DD-RSH-CAM run on sphalerite ZnSe, Mn_i finished: shortest Mn–Se bond length, q = +2 = 2.50 Å, shortest Mn–Se bond length, q = +1 = 2.47 Å